{"formula": "amorphous In-Ga-Zn oxide (In:Ga:Zn = 10:1:1)", "case": "O atom (bonded to 3 In and 1 Ga; 3.76 Å from the defect) at an O vacancy (charge +2; the missing O was bonded to 3 In and 1 Zn; nearest metals Zn at 2.1 Å, In at 2.2 Å, In at 2.3 Å, In at 2.3 Å and Ga at 3.4 Å)", "xc": "HSE06 on r²SCAN geometries", "remark": "such values missed their lab check; a learned potential made the glass", "quadrupole coupling C_Q of ¹⁷O [MHz]": -1.43}
{"formula": "low-density a-InGaZnO4 (ρ = 5.24 g/cm³)", "case": "O atom (bonded to 2 In and 2 Zn; 3.39 Å from the defect) at interstitial H (charge +1; as a hydroxyl; nearest metals Ga at 2.3 Å, Zn at 2.6 Å, In at 2.6 Å, Zn at 3.1 Å and Zn at 3.4 Å)", "xc": "HSE06 on r²SCAN geometries", "remark": "such values missed their lab check; a learned potential made the glass", "quadrupole coupling C_Q of ¹⁷O [MHz]": 1.87}
{"formula": "amorphous Ga-Zn mixed oxide with a molar Ga-to-Zn ratio of 2:1", "case": "O atom (bonded to 2 Ga and 1 Zn; to 2 Ga and 2 Zn without the defect; 2.84 Å from the defect) at an O vacancy holding one H (charge -1; as H on metal; the missing O was bonded to 2 Ga and 1 Zn; nearest metals Ga at 1.3 Å, Ga at 2.0 Å, Zn at 2.1 Å, Ga at 3.1 Å and Ga at 3.3 Å)", "xc": "r²SCAN", "remark": "such values missed their lab check; a learned potential made the glass; metals trap two of the electrons, and in HSE06 such forms are almost never as stable as charge +1", "quadrupole coupling C_Q of ¹⁷O [MHz]": 5.02, "field-gradient asymmetry η": 0.58}
{"formula": "a-InGaZnO (In:Ga:Zn = 2:1:1)", "case": "O atom (bonded to 1 Ga and 2 Zn; 1.74 Å from the defect) at interstitial H (charge -1; as a hydroxyl; nearest metals Ga at 2.3 Å, Ga at 2.4 Å, Zn at 2.6 Å, Zn at 2.6 Å and Zn at 2.6 Å)", "xc": "LAK on r²SCAN geometries", "remark": "such values missed their lab check; a learned potential made the glass; it may ionize in a larger cell; metals trap two of the electrons, and in HSE06 such forms are almost never as stable as charge +1", "quadrupole coupling C_Q of ¹⁷O [MHz]": -4.26}
{"formula": "amorphous In-Ga-Zn oxide (In:Ga:Zn = 3:1:2)", "case": "O atom (bonded to 2 In and 1 Zn; 3.84 Å from the defect) at interstitial H (charge -1; as H on metal; nearest metals Zn at 1.8 Å, In at 1.8 Å, Ga at 2.3 Å, Zn at 2.6 Å and In at 3.5 Å)", "xc": "LAK on r²SCAN geometries", "remark": "such values missed their lab check; a learned potential made the glass; usually not the lowest form at this charge", "quadrupole coupling C_Q of ¹⁷O [MHz]": 4.60}
{"formula": "amorphous In-Ga-Zn oxide (In:Ga:Zn = 2:1:3)", "case": "O atom (bonded to 1 In and 3 Zn; 3.35 Å from the defect) at an O vacancy holding one H (charge -1; as H on metal; the missing O was bonded to 1 In, 2 Ga and 1 Zn; nearest metals Ga at 1.3 Å, In at 1.7 Å, Zn at 2.7 Å, Ga at 3.1 Å and Zn at 3.3 Å)", "xc": "HSE06 on r²SCAN geometries", "remark": "such values missed their lab check; a learned potential made the glass; metals trap two of the electrons, and in HSE06 such forms are almost never as stable as charge +1", "quadrupole coupling C_Q of ¹⁷O [MHz]": -3.31}
{"formula": "amorphous In-Ga-Zn oxide (In:Ga:Zn = 5:1:3)", "case": "O atom (bonded to 2 In and 2 Zn; 3.09 Å from the defect) at an O vacancy holding one H (charge -1; as H on metal; the missing O was bonded to 2 In, 1 Ga and 1 Zn; nearest metals Ga at 2.0 Å, In at 2.2 Å, In at 2.2 Å, Zn at 2.3 Å and In at 3.4 Å)", "xc": "r²SCAN", "remark": "such values missed their lab check; a learned potential made the glass; it may ionize in a larger cell; metals trap two of the electrons, and in HSE06 such forms are almost never as stable as charge +1", "quadrupole coupling C_Q of ¹⁷O [MHz]": 1.21, "field-gradient asymmetry η": 0.33}
{"formula": "a-InGaZnO (In:Ga:Zn = 5:1:6)", "case": "O atom (bonded to 3 In and 1 Zn at 2.02 to 2.23 Å), quenched sample no. 1, free of defects", "xc": "r²SCAN with semicore states", "remark": "such values missed their lab check; a learned potential made the glass", "quadrupole coupling C_Q of ¹⁷O [MHz]": 2.12}
{"formula": "a-InGaZnO (In:Ga:Zn = 1:3:2)", "case": "O atom (bonded to 2 In, 1 Ga and 1 Zn at 1.87 to 2.36 Å), quenched sample no. 5, free of defects", "xc": "LAK on r²SCAN geometries", "remark": "such values missed their lab check; a learned potential made the glass", "quadrupole coupling C_Q of ¹⁷O [MHz]": -2.68}
{"formula": "a-InGaZnO (In:Ga:Zn = 1:1:2)", "case": "O atom (bonded to 3 In and 1 Zn at 2.02 to 2.17 Å), quenched sample no. 2, free of defects", "xc": "HSE06 on r²SCAN geometries", "remark": "such values missed their lab check; a learned potential made the glass", "quadrupole coupling C_Q of ¹⁷O [MHz]": -1.13}
{"formula": "a-Ga2O3", "case": "O atom (bonded to 3 Ga; 2.26 Å from the defect) at interstitial H (charge +1; as a hydroxyl; nearest metals Ga at 2.3 Å, Ga at 2.3 Å, Ga at 2.8 Å, Ga at 2.8 Å and Ga at 3.2 Å)", "xc": "LAK on r²SCAN geometries", "remark": "such values missed their lab check; a learned potential made the glass", "quadrupole coupling C_Q of ¹⁷O [MHz]": 3.30}
{"formula": "amorphous Ga-Zn oxide (Ga:Zn = 5:1)", "case": "O atom (bonded to 2 Ga and 1 Zn at 1.82 to 2.09 Å), defect-free, quenched sample 2", "xc": "HSE06 on r²SCAN geometries", "remark": "such values missed their lab check; a learned potential made the glass", "quadrupole coupling C_Q of ¹⁷O [MHz]": 6.02}
{"formula": "amorphous In-Ga mixed oxide with a molar In-to-Ga ratio of 1:5", "case": "O atom (bonded to 1 In and 2 Ga at 1.86 to 2.25 Å), quenched sample no. 1, free of defects", "xc": "LAK on r²SCAN geometries", "remark": "such values missed their lab check; a learned potential made the glass", "quadrupole coupling C_Q of ¹⁷O [MHz]": 3.81}
{"formula": "amorphous In-Zn mixed oxide with a molar In-to-Zn ratio of 1:3", "case": "O atom (bonded to 1 In and 3 Zn; 3.33 Å from the defect) at an O vacancy holding one H (charge +1; as H on metal; the missing O was bonded to 4 Zn; nearest metals Zn at 1.7 Å, Zn at 2.0 Å, Zn at 2.4 Å, Zn at 2.6 Å and Zn at 3.4 Å)", "xc": "HSE06 on r²SCAN geometries", "remark": "such values missed their lab check; a learned potential made the glass; includes a lasting rearrangement of the glass", "quadrupole coupling C_Q of ¹⁷O [MHz]": 2.77}
{"formula": "a-InGaZnO (In:Ga:Zn = 1:2:1)", "case": "O atom (bonded to 1 In, 1 Ga and 1 Zn; 2.86 Å from the defect) at an O vacancy (charge 0; the missing O was bonded to 3 Ga; nearest metals Ga at 1.6 Å, Ga at 1.8 Å, Ga at 2.4 Å, Zn at 2.7 Å and Ga at 3.5 Å)", "xc": "r²SCAN", "remark": "such values missed their lab check; a learned potential made the glass", "quadrupole coupling C_Q of ¹⁷O [MHz]": 5.81, "field-gradient asymmetry η": 0.16}
{"formula": "amorphous In-Zn mixed oxide with a molar In-to-Zn ratio of 1:1", "case": "O atom (bonded to 2 In and 2 Zn at 1.90 to 2.29 Å), quenched sample no. 2, free of defects", "xc": "r²SCAN", "remark": "such values missed their lab check; a learned potential made the glass", "quadrupole coupling C_Q of ¹⁷O [MHz]": 2.73, "field-gradient asymmetry η": 0.15}